Simulation summary

| formula | space group | case | method | result |
|---|---|---|---|---|
| Hf2Zr2C3N | R-3m | +1% equibiaxial strain in (0001), other strain components zero | vdW-DF-C09 | N(E) within ~0.2 eV of EF 0.146 states/eV per atom |
| HfWTi2Si4 | Pm | +3% equibiaxial strain in (010), other strain components zero | r2SCAN | N(E) within ~0.2 eV of EF 0.505 states/eV per atom; ⟨σ∥⟩ (tension positive) 10.45 GPa |
| LaB6 | Pm-3m | - | MS2 | N(E) within ~0.2 eV of EF 0.131 states/eV per atom |
| TiMoN2 | P63/mmc | ε_biax = +2% in the (0001) plane | PBEsol | N(E) within ~0.2 eV of EF 0.625 states/eV per atom; energy relative to the unstrained structure 15.44 meV/atom; ⟨σ∥⟩ (tension positive) 12.55 GPa |